Computed values

HSE06 on r2SCAN geometries gives Zn<sub>2</sub>SnO<sub>4</sub> (P<sub>4122</sub>), with 6.25% of Zn replaced by Sb (1.5 × 10^21 cm^-3) (ordered array of neutral impurities, 4 nearest-neighbor O, pure host's r2SCAN lattice, local symmetry 2, spin-orbit coupling neglected) (remark: not checked against measurements) an electron–dopant scattering potential (rms matrix element × cell volume) for states 0.81 Å⁻¹ apart and 1.69 eV from the band edge of 160 eV Å³.
LC-ωPBE-D3(BJ)/SMD//B3LYP-D4 with no outer waters gives the aqueous conversion of [BaCl(H2O)7]⁺ (distorted dodecahedral, singlet) to [BaCl(H2O)6]⁺ (pentagonal bipyramidal, singlet) (any H2O consumed or released counted as liquid water) (remark: not checked against measurements) a standard ΔG at 25 °C of 2.9 kJ mol⁻¹.
rev-vdW-DF2 predicts that SiH<sub>2</sub>I<sub>2</sub> on NiSi<sub>2</sub>(111) with Si termination and an I precoverage of 6.1 per nm² (1.15 nm² surface supercell) has a q<sub>ads</sub> (Bader) of 0.00 e, a work function shift upon adsorption of -0.15 eV and a maximum harmonic vibrational wavenumber of the adsorbate of 2186 cm^-1.
DD-PBE0 on HSE06 geometries gives osmium replacing zirconium (OsZr) in monoclinic zirconium(IV) oxide (-1 charge state, S = 1/2, symmetry close to C1) an integrated spin density summed over all O sites of 0.17 electrons, an integrated spin density summed over all Os sites of 0.81 electrons and an integrated spin density summed over all Zr sites of 0.01 electrons.
ωB97X-V gives the first-order saddle point on the gas-phase ligand-exchange pathway from MoF<sub>6</sub> + Ga(CH<sub>3</sub>)<sub>3</sub> to Mo(CH<sub>3</sub>)F<sub>5</sub> + Ga(CH<sub>3</sub>)<sub>2</sub>F (reaction path with 2S+1 = 1) a Mo-F distance (breaking bond) of 1.92 Å, a Mayer bond order for the Mo-F bond being cleaved of 0.66, a Ga-C distance (breaking bond) of 2.07 Å, a Mayer bond order for the Ga-C bond being cleaved of 0.71, a r(Mo–C) for the bond being formed of 2.88 Å and a MBO of the forming Mo–C bond of 0.42.
r2SCAN-D4//ωB97X-D3(BJ) gives the gas-phase dissociative electron attachment e⁻ + RuH(hfac)(CO)2 → RuH(CO)2 + hfac⁻ (hfac: hexafluoroacetylacetonato) (remark: not checked against measurements) a thermodynamic threshold (T = 0 K) of 0.89 eV.
r2SCAN gives a Ga atom (bonded to 4 O; 3.89 Å from the defect) at an O vacancy holding one H (charge +1; as H on metal; the missing O was bonded to 2 Ga; nearest metals Ga at 1.8 Å, Ga at 2.4 Å, Zn at 2.7 Å, Ga at 2.9 Å and Zn at 3.0 Å) in In-Ga-Zn oxide (amorphous, 1:4:1 metal atomic ratio) (remark: not checked against measurements; a learned potential made the glass; without the cell's charged background, about 0.2 eV higher per unit of positive charge; with the core hole its sign may differ) a Ga 1s binding energy shift in the initial-state approximation, relative to the Ga mean in the pristine film of 0.01 eV and a ΔE<sub>B</sub>(Ga 1s, initial state) with respect to the same site in the defect-free cell of 0.04 eV.
r2SCAN gives silicon interstitial close to the SiO<sub>2</sub>/Si<sub>3</sub>N<sub>4</sub> interface (depth 2.4 Å in a-Si<sub>3</sub>N<sub>4</sub> from interface 1, q = +2: 2 N, 1 O and 1 Si neighbours, q = -2: 2 N and 1 Si neighbours) (remark: one site in one model; includes a wider rearrangement of the stack; the defect moves or rebonds away from this site; its depth differs with its charge; the same calculation in HSE06 missed its lab check) an effective correlation energy U (negative for negative-U behavior), charge state 0 of 1.49 eV and an effective correlation energy U (negative for negative-U behavior), charge state -1 of 0.17 eV.